Relaxed structures from a DFT study of Te on As's site at the perfect screw dislocation in GaAs (F-43m)

They can include metastable forms and reference structures, such as a clean host or a free molecule. Learned potentials proposed many of the starting structures, and made any amorphous part.

The defect in the dipole's cell (As287Ga288Te, charge +1), relaxed in r2SCAN:
576
Lattice="21.2493 -19.6576 2.0034 20.655 19.6576 -2.0062 0 0 16.0337" pbc="T T T"
Ga 30.101 10.234 -0.973
As 27.773 9.465 -0.756
Ga 13.842 6.889 -0.675
As 13.847 9.342 -0.745
As 25.465 6.181 -0.563
Ga 16.16 10.176 -0.596
Ga 23.124 10.259 -0.567
As 16.157 12.631 -0.56
Ga 25.429 13.555 -0.593
As 18.512 6.123 -0.503
Ga 20.822 6.963 -0.486
As 20.811 9.418 -0.528
As 23.114 12.715 -0.506
Ga 18.465 13.471 -0.472
Ga 18.541 3.672 -0.359
As 18.441 15.925 -0.325
Ga 20.74 16.777 -0.296
Ga 40.731 0.389 0.025
As 20.663 19.227 -0.03
Ga 5.79 0.478 0.112
Ga 29.998 0.56 0.3
As 25.71 -3.638 0.388
Ga 14.116 -2.95 0.382
As 5.69 2.919 0.386
Ga 35.976 3.601 0.432
Ga 28.026 -2.798 0.472
As 33.67 2.731 0.603
Ga 8.007 3.693 0.62
As 11.85 -3.88 0.693
As 8.014 6.161 0.735
As 30.41 -6.944 0.839
Ga 11.804 -6.294 0.772
Ga 31.283 6.956 0.905
As 10.341 9.401 0.984
As 31.286 9.414 0.982
As 9.456 -6.969 1.119
Ga 10.335 6.941 1.065
Ga 32.719 -6.145 1.201
As 28.939 6.255 1.217
Ga 12.673 10.174 1.211
As 32.701 -3.661 1.294
As 12.727 2.786 1.33
Ga 28.95 3.834 1.294
Ga 26.613 10.279 1.292
As 15.019 6.091 1.375
Ga 24.302 6.997 1.449
As 17.326 9.377 1.426
As 24.295 9.453 1.421
As 26.615 12.74 1.363
Ga 14.985 13.448 1.43
Ga 7.039 -2.769 1.527
Ga 15.031 3.635 1.521
As 21.991 6.155 1.526
Ga 17.334 6.921 1.477
Ga 19.639 10.215 1.476
As 19.626 12.669 1.527
Ga 21.935 13.51 1.523
As 4.739 -3.643 1.585
Ga 35.034 -2.928 1.584
As 26.663 2.908 1.579
As 10.71 -0.567 1.659
As 19.711 2.851 1.682
Ga 22.014 3.7 1.667
As 21.9 15.963 1.681
As 34.889 -0.484 1.904
Ga 12.943 0.371 1.917
Ga 26.609 0.441 1.898
As 17.501 -0.448 2.024
As 24.34 -0.393 1.984
Ga 2.287 0.423 2.006
Ga 19.795 0.406 1.971
Ga 37.215 0.368 2.004
As 6.957 -0.334 2.096
As 20.006 -16.816 2.293
Ga 22.317 -15.989 2.318
As 22.197 -3.684 2.289
Ga 17.563 -2.895 2.276
Ga 24.502 -2.83 2.327
As 15.264 -3.746 2.404
As 37.165 2.81 2.387
Ga 4.538 3.724 2.408
As 22.301 -13.528 2.473
Ga 17.616 -12.757 2.508
Ga 24.615 -12.674 2.513
As 19.913 -6.944 2.455
Ga 15.267 -6.196 2.545
Ga 22.242 -6.132 2.463
As 15.301 -13.588 2.591
As 17.57 -10.292 2.556
As 24.631 -10.21 2.581
As 26.921 -6.898 2.61
As 29.273 -3.622 2.612
Ga 10.607 -2.912 2.612
Ga 19.821 -9.365 2.676
Ga 26.946 -9.352 2.693
As 9.176 3.013 2.723
Ga 32.474 3.636 2.743
Ga 12.956 -9.472 2.76
As 12.962 -7.024 2.774
Ga 29.255 -6.091 2.787
As 32.472 6.101 2.836
Ga 30.03 0.607 2.906
Ga 30.105 10.25 3.039
Ga 9.075 0.608 3.068
As 11.525 6.108 3.137
As 33.923 -7.033 3.199
Ga 8.285 -6.099 3.188
Ga 11.525 3.641 3.23
As 30.127 3.011 3.252
Ga 13.844 6.918 3.337
Ga 27.779 7.011 3.276
As 13.835 9.379 3.268
As 27.78 9.465 3.269
As 8.313 -3.629 3.362
Ga 31.571 -2.91 3.361
As 25.466 6.188 3.448
Ga 16.156 10.189 3.413
Ga 23.121 10.251 3.441
As 16.146 12.644 3.448
Ga 25.426 13.545 3.408
As 18.505 6.112 3.504
Ga 20.817 6.956 3.52
As 20.809 9.411 3.478
As 23.113 12.706 3.499
Ga 18.457 13.481 3.538
As 36.223 -3.756 3.569
Ga 3.545 -2.84 3.649
As 16.217 2.813 3.585
Ga 18.529 3.658 3.65
Ga 25.488 3.735 3.566
Ga 38.524 -2.909 3.696
As 23.185 2.89 3.69
As 18.427 15.936 3.687
Ga 20.728 16.786 3.718
As 38.455 -0.457 3.946
As 27.912 -0.331 3.879
As 3.388 -0.402 3.994
As 20.96 -0.418 3.999
Ga 16.261 0.376 3.967
Ga 23.238 0.443 3.97
Ga 40.748 0.395 4.001
As 20.636 19.236 3.994
As 13.934 -0.479 4.069
Ga 5.653 0.436 4.076
Ga 33.9 0.368 4.055
As 23.487 -16.786 4.297
Ga 18.822 -16.013 4.33
As 18.732 -3.707 4.299
Ga 21.037 -2.864 4.267
As 31.666 -0.567 4.315
As 25.695 -3.633 4.393
Ga 14.072 -2.921 4.39
Ga 27.999 -2.764 4.447
As 5.711 2.906 4.397
As 18.793 -13.552 4.483
As 25.765 -13.477 4.532
Ga 21.098 -12.711 4.468
As 21.114 -10.248 4.537
Ga 23.428 -9.38 4.547
As 16.444 -7.014 4.532
As 23.418 -6.93 4.484
Ga 18.744 -6.151 4.461
Ga 35.981 3.63 4.457
Ga 14.137 -12.764 4.645
Ga 16.424 -9.467 4.587
Ga 25.739 -6.088 4.568
As 33.678 2.784 4.643
Ga 28.082 -12.655 4.701
As 14.125 -10.311 4.718
As 28.092 -10.202 4.716
As 11.74 -3.659 4.679
Ga 7.999 3.832 4.681
Ga 11.751 -6.143 4.775
As 7.99 6.254 4.759
Ga 30.417 -9.42 4.94
As 30.417 -6.966 4.854
Ga 31.277 6.939 4.907
As 10.346 9.412 4.996
As 31.279 9.4 4.986
As 9.446 -6.945 5.136
Ga 10.338 6.955 5.071
Ga 32.77 -6.297 5.2
As 28.959 6.162 5.238
As 32.809 -3.883 5.28
Ga 12.672 10.183 5.255
Ga 26.6 10.288 5.298
As 12.72 2.736 5.368
Ga 28.955 3.696 5.353
As 15.014 6.074 5.379
As 17.326 9.374 5.429
As 24.29 9.448 5.43
As 26.598 12.74 5.375
Ga 7.059 -2.811 5.501
Ga 15.028 3.61 5.537
As 21.986 6.157 5.534
Ga 17.33 6.915 5.484
Ga 24.296 6.992 5.46
Ga 19.64 10.214 5.482
As 19.631 12.671 5.529
Ga 14.985 13.444 5.453
Ga 21.942 13.515 5.527
As 4.747 -3.66 5.584
Ga 35.078 -2.957 5.591
As 26.64 2.924 5.589
Ga 9.04 0.555 5.673
As 19.71 2.853 5.687
Ga 22.013 3.705 5.67
As 21.913 15.971 5.68
As 35.14 -0.508 5.932
Ga 19.778 0.406 5.947
Ga 26.744 0.486 5.862
As 17.495 -0.452 5.973
As 6.832 -0.39 6.026
As 24.439 -0.377 5.988
Ga 2.276 0.433 6.05
Ga 37.381 0.373 6.017
Ga 12.848 0.332 6.133
As 20.006 -16.813 6.297
Ga 22.308 -15.968 6.312
As 22.21 -3.675 6.305
Ga 17.552 -2.895 6.274
Ga 24.515 -2.818 6.343
As 15.256 -3.755 6.385
As 37.194 2.808 6.387
Ga 4.531 3.728 6.389
As 22.288 -13.508 6.453
Ga 17.62 -12.733 6.51
Ga 24.598 -12.663 6.527
Ga 19.925 -9.428 6.527
As 19.925 -6.974 6.459
Ga 15.265 -6.206 6.538
Ga 22.236 -6.127 6.464
As 15.31 -13.568 6.613
As 17.616 -10.275 6.56
As 24.593 -10.208 6.557
As 26.905 -6.925 6.61
As 29.226 -3.651 6.588
Ga 12.945 -9.478 6.738
Ga 26.914 -9.381 6.684
As 12.952 -7.024 6.721
As 9.171 2.869 6.654
Ga 29.227 -6.107 6.782
Ga 10.605 -3.013 6.826
Ga 32.431 3.642 6.785
As 31.649 -0.591 6.906
As 32.455 6.106 6.85
Ga 30.097 10.234 7.044
As 10.694 -0.588 7.084
As 11.51 6.101 7.139
Ga 8.263 -6.106 7.209
Ga 31.566 -3.017 7.164
Ga 11.481 3.64 7.206
As 33.917 -7.022 7.27
As 30.123 2.87 7.336
Ga 13.842 6.889 7.341
Ga 27.77 7.019 7.25
As 13.849 9.341 7.272
As 27.77 9.465 7.261
As 8.269 -3.65 7.403
Ga 16.161 10.176 7.421
Ga 23.124 10.259 7.449
Ga 25.429 13.556 7.424
As 18.512 6.124 7.513
As 25.464 6.181 7.454
Ga 20.822 6.964 7.531
As 20.811 9.419 7.488
As 16.157 12.631 7.457
As 23.114 12.716 7.51
Ga 18.465 13.472 7.544
As 36.217 -3.761 7.606
Ga 3.561 -2.831 7.648
As 16.24 2.821 7.601
Ga 25.482 3.727 7.602
Ga 38.515 -2.912 7.72
As 23.176 2.889 7.695
Ga 18.541 3.673 7.657
As 18.441 15.925 7.691
Ga 20.74 16.777 7.72
Ga 33.804 0.325 7.855
Ga 23.229 0.441 7.942
As 38.45 -0.464 8.018
As 3.488 -0.387 8.001
As 20.932 -0.415 7.991
As 27.786 -0.388 7.964
Ga 16.424 0.388 7.971
Ga 40.731 0.395 8.04
As 20.663 19.227 7.984
As 14.185 -0.5 8.057
Ga 5.79 0.481 8.128
As 23.474 -16.771 8.3
Ga 18.835 -15.994 8.336
As 18.718 -3.713 8.299
Ga 21.02 -2.86 8.266
Ga 29.995 0.556 8.316
Ga 18.742 -6.165 8.448
As 25.702 -3.653 8.404
Ga 14.115 -2.949 8.399
As 5.69 2.922 8.4
Ga 35.977 3.604 8.446
As 18.806 -13.54 8.481
As 25.764 -13.472 8.54
Ga 21.113 -12.699 8.463
As 21.111 -10.243 8.506
Ga 23.423 -9.395 8.545
As 16.433 -7.01 8.538
As 23.413 -6.943 8.485
Ga 28.017 -2.807 8.488
Ga 16.433 -9.466 8.574
Ga 25.729 -6.104 8.573
As 33.671 2.732 8.619
Ga 8.006 3.695 8.636
Ga 14.123 -12.746 8.654
Ga 28.074 -12.631 8.744
As 14.116 -10.283 8.721
As 28.081 -10.181 8.731
As 11.849 -3.879 8.71
As 8.012 6.162 8.749
Ga 11.803 -6.294 8.79
Ga 30.416 -9.409 8.948
As 30.408 -6.946 8.855
Ga 31.282 6.955 8.921
As 10.343 9.401 8.997
As 31.281 9.413 8.997
As 9.455 -6.968 9.136
Ga 10.334 6.94 9.08
Ga 32.717 -6.147 9.217
As 28.938 6.253 9.233
Ga 12.674 10.173 9.226
As 32.699 -3.662 9.311
As 12.727 2.786 9.347
Ga 28.949 3.832 9.31
Ga 26.613 10.279 9.309
As 15.019 6.092 9.392
As 17.327 9.377 9.443
As 24.295 9.453 9.438
As 26.614 12.74 9.38
Ga 14.985 13.446 9.446
Ga 7.039 -2.769 9.544
Ga 15.03 3.636 9.539
As 21.991 6.155 9.543
Ga 17.334 6.922 9.494
Ga 24.302 6.998 9.466
Ga 19.639 10.215 9.493
As 19.627 12.67 9.543
Ga 21.935 13.511 9.539
As 4.739 -3.642 9.601
Ga 35.033 -2.929 9.6
As 26.662 2.907 9.596
As 10.71 -0.566 9.676
As 19.711 2.853 9.699
Ga 22.014 3.701 9.684
As 21.9 15.963 9.697
As 34.888 -0.484 9.92
Ga 12.943 0.372 9.934
Ga 26.607 0.44 9.914
As 17.5 -0.445 10.04
As 24.34 -0.394 10
Ga 2.287 0.425 10.016
Ga 19.795 0.408 9.987
Ga 37.215 0.368 10.02
As 6.958 -0.333 10.112
As 20.007 -16.811 10.307
Ga 22.308 -15.96 10.322
As 22.196 -3.686 10.303
Ga 17.562 -2.891 10.287
Ga 24.499 -2.832 10.34
As 15.264 -3.746 10.419
As 37.165 2.81 10.402
Ga 4.538 3.726 10.422
As 22.285 -13.502 10.459
Ga 17.614 -12.744 10.501
Ga 24.597 -12.661 10.534
Ga 19.92 -9.437 10.486
As 19.918 -6.982 10.455
Ga 22.228 -6.135 10.455
As 15.303 -13.587 10.605
As 17.611 -10.285 10.556
As 24.598 -10.202 10.562
As 26.915 -6.901 10.621
Ga 15.268 -6.198 10.552
As 29.27 -3.625 10.627
Ga 10.607 -2.912 10.629
Ga 26.914 -9.355 10.694
As 9.176 3.014 10.738
Ga 12.95 -9.473 10.771
As 12.962 -7.024 10.789
Ga 29.248 -6.094 10.801
Ga 32.474 3.635 10.758
Ga 30.029 0.606 10.921
As 32.472 6.1 10.851
Ga 9.075 0.609 11.084
Ga 30.105 10.25 11.055
As 33.923 -7.034 11.216
Ga 8.284 -6.099 11.205
Ga 11.525 3.642 11.247
As 11.525 6.109 11.153
As 30.127 3.01 11.268
Ga 27.779 7.01 11.293
As 13.835 9.379 11.284
As 27.78 9.465 11.287
As 8.312 -3.629 11.379
Ga 31.568 -2.913 11.377
Ga 13.844 6.918 11.354
Ga 16.156 10.188 11.429
Ga 25.425 13.546 11.425
As 18.505 6.112 11.521
As 25.466 6.188 11.465
Ga 20.817 6.956 11.537
As 20.809 9.411 11.496
Ga 23.121 10.251 11.458
As 16.146 12.644 11.465
As 23.113 12.706 11.516
As 36.222 -3.757 11.585
As 16.217 2.813 11.602
Ga 25.488 3.735 11.583
Ga 18.458 13.48 11.554
Ga 38.523 -2.912 11.712
Ga 3.544 -2.839 11.665
As 23.185 2.89 11.706
Ga 18.529 3.658 11.667
As 18.426 15.935 11.703
Ga 20.728 16.784 11.734
As 27.911 -0.332 11.895
As 38.454 -0.46 11.962
As 3.387 -0.399 12.007
As 20.96 -0.419 12.015
Ga 16.261 0.376 11.984
Ga 23.238 0.443 11.985
Ga 40.747 0.39 12.016
As 20.636 19.234 12.01
As 13.934 -0.479 12.086
Ga 5.654 0.435 12.091
Ga 33.899 0.366 12.071
As 23.488 -16.784 12.294
Ga 18.822 -16.014 12.341
As 18.731 -3.708 12.305
Ga 21.036 -2.865 12.277
As 31.665 -0.568 12.33
Ga 18.742 -6.153 12.436
As 25.694 -3.634 12.407
Ga 14.072 -2.921 12.404
As 5.712 2.905 12.41
As 18.793 -13.552 12.481
As 25.766 -13.474 12.542
Ga 21.097 -12.711 12.462
As 21.114 -10.247 12.477
Ga 23.427 -9.381 12.54
As 16.443 -7.016 12.542
As 23.417 -6.931 12.483
Ga 27.998 -2.764 12.463
Ga 35.98 3.626 12.47
Ga 16.424 -9.47 12.56
Ga 25.738 -6.089 12.579
Ga 14.138 -12.765 12.655
Ga 28.083 -12.654 12.716
As 14.126 -10.312 12.723
As 28.093 -10.202 12.713
As 11.74 -3.66 12.696
As 33.677 2.782 12.659
Ga 8 3.832 12.698
Ga 11.751 -6.143 12.789
As 7.993 6.255 12.773
Ga 30.418 -9.42 12.95
As 30.417 -6.967 12.868
Ga 31.279 6.939 12.922
As 10.345 9.413 13.01
As 31.282 9.4 13.001
Ga 10.34 6.956 13.087
As 9.446 -6.945 13.153
Ga 32.77 -6.299 13.216
As 32.807 -3.884 13.295
As 28.961 6.162 13.254
Ga 12.672 10.184 13.27
Ga 26.601 10.289 13.315
As 12.72 2.736 13.386
Ga 28.956 3.696 13.369
As 15.014 6.074 13.396
As 17.325 9.373 13.447
As 24.291 9.448 13.447
As 26.598 12.74 13.392
Ga 7.059 -2.812 13.518
Ga 17.329 6.915 13.501
Ga 24.296 6.992 13.477
Ga 19.639 10.214 13.499
As 19.631 12.671 13.546
Ga 14.985 13.443 13.47
Ga 21.942 13.515 13.544
As 4.746 -3.658 13.601
Ga 35.076 -2.962 13.607
As 26.641 2.925 13.605
Ga 15.028 3.61 13.554
As 21.986 6.156 13.551
Ga 9.039 0.555 13.689
As 19.71 2.851 13.704
Ga 22.013 3.704 13.687
As 21.912 15.971 13.698
As 35.136 -0.513 13.949
Ga 26.745 0.487 13.877
As 17.496 -0.456 13.989
As 6.832 -0.39 14.042
As 24.439 -0.375 14.004
Ga 19.778 0.404 13.964
Ga 37.377 0.362 14.033
Ga 12.848 0.331 14.149
Ga 2.278 0.426 14.066
As 20.006 -16.818 14.309
Ga 22.316 -15.997 14.314
Ga 19.824 -9.363 14.339
As 22.211 -3.673 14.32
Ga 17.554 -2.901 14.285
As 22.307 -13.535 14.434
As 15.257 -3.755 14.4
Ga 24.518 -2.815 14.357
As 37.182 2.796 14.404
Ga 4.535 3.717 14.405
Ga 17.622 -12.746 14.502
Ga 24.617 -12.674 14.549
As 24.624 -10.213 14.542
As 19.917 -6.935 14.46
Ga 15.263 -6.206 14.544
Ga 22.248 -6.125 14.458
As 15.31 -13.571 14.627
As 17.579 -10.284 14.561
As 26.909 -6.923 14.623
As 29.228 -3.649 14.605
Ga 12.95 -9.479 14.748
Ga 26.945 -9.379 14.688
As 12.952 -7.025 14.736
As 9.171 2.869 14.67
Ga 29.232 -6.105 14.798
Ga 10.606 -3.013 14.843
Ga 32.433 3.642 14.801
As 31.649 -0.591 14.922
As 32.458 6.107 14.867
As 10.694 -0.589 15.1
Ga 8.264 -6.106 15.226
Ga 31.567 -3.016 15.181
Ga 11.481 3.64 15.223
As 11.51 6.102 15.156
As 33.917 -7.022 15.287
Ga 27.771 7.019 15.267
As 8.27 -3.65 15.419
As 30.125 2.873 15.352
As 36.216 -3.762 15.622
As 16.241 2.819 15.618
Ga 25.482 3.727 15.619
Ga 38.515 -2.914 15.737
Ga 3.561 -2.832 15.666
As 23.176 2.889 15.712
Ga 33.804 0.324 15.873
As 38.45 -0.466 16.036
As 3.487 -0.387 16.021
As 20.933 -0.417 16.008
As 27.789 -0.382 15.981
Ga 16.425 0.385 15.988
Ga 23.229 0.44 15.959
As 14.185 -0.502 16.073
As 23.476 -16.777 16.316
As 18.719 -3.712 16.316
Ga 21.023 -2.863 16.284
Ga 18.824 -16.026 16.352
As 18.771 -13.568 16.496
Ga 21.118 -12.93 16.474
Te 21.11 -10.242 16.524
As 23.429 -6.9 16.504
Ga 18.727 -6.163 16.465
As 25.777 -13.48 16.557
Ga 16.426 -9.453 16.591
Ga 23.641 -9.32 16.568
As 16.425 -7.004 16.555
Ga 25.756 -6.082 16.591
Ga 14.126 -12.747 16.67
As 14.116 -10.283 16.737
As 28.088 -10.18 16.749
Ga 28.086 -12.63 16.762
Ga 30.423 -9.408 16.965
